Simulation summary

Task: estimate the r2SCAN+rVV10 result for LaTeBr (Pnma, #62).
Answer: net magnetic moment 0.0 μB per atom

Task: estimate the r²SCAN result for Sc6Ni13Pt3Si7 (R3m, #160).
Answer: density 7.83 g/cm³, energy above competing phases 33 meV/atom, cohesive energy 5.45 eV/atom and states at Fermi level 0.63 per eV per atom